Simulation summary

ordered Hf0.5Zr0.5O2 in Pc, No. 7, complex formed by a Sc-for-Hf substitution and a F-for-O substitution, polar orthorhombic phase, Hf and Zr in alternate (001) planes, charge +1, spin 1/2, on the O site with 2 Hf and 1 Zr at a mean 2.11 Å, about C1 symmetry, nucleus: Sc with 6 O at 2.07 to 2.25 Å and 1 F at 2.15 Å, part of the defect, 2.25 Å from the atom with the most spin; DFT-HSE06 (remark: transition-metal guests' couplings missed their lab check; a lower, rearranged state exists); isotropic ⁴⁵Sc hyperfine coupling constant A_iso -9.28 MHz; axial ⁴⁵Sc HFC parameter b (A∥ = A_iso + 2b) 0.87 MHz
monoclinic HfO2 in P2_1/c, No. 14, complex formed by the Cu interstitial and a Sc-for-Hf substitution, charge -1, spin 1/2, about C1 symmetry, nucleus: Sc with 7 O at 2.11 to 2.31 Å and 1 Cu at 2.58 Å, part of the defect, 2.58 Å from the atom with the most spin; r2SCAN on HSE06 geometries (remark: transition-metal guests' couplings missed their lab check; this charge is never the stable one); isotropic ⁴⁵Sc hyperfine coupling constant A_iso -2.41 MHz; axial ⁴⁵Sc HFC parameter b (A∥ = A_iso + 2b) 0.52 MHz
wurtzite AlN, complex formed by a Zr-for-Al substitution and a Sc-for-Al substitution, charge -1, spin 1, about Cs symmetry, nucleus: Sc with 4 N at 2.07 to 2.13 Å, part of the defect, 2.79 Å from the atom with the most spin; DD-PBE0 on HSE06 geometries (remark: transition-metal guests' couplings missed their lab check; the orbital term is left out, and may be large); isotropic ⁴⁵Sc hyperfine coupling constant A_iso 0.43 MHz; axial ⁴⁵Sc HFC parameter b (A∥ = A_iso + 2b) 7.29 MHz
4H-SiC, complex formed by a native C interstitial and a Sc-for-Si substitution, 4H polytype, charge -2, spin 1/2, on the quasi-cubic site of Si, about Cs symmetry, nucleus: Sc with 5 C at 2.09 to 2.17 Å, part of the defect, 2.09 Å from the atom with the most spin; r2SCAN on HSE06 geometries (remark: transition-metal guests' couplings missed their lab check); isotropic ⁴⁵Sc hyperfine coupling constant A_iso -1.06 MHz; axial ⁴⁵Sc HFC parameter b (A∥ = A_iso + 2b) 19.6 MHz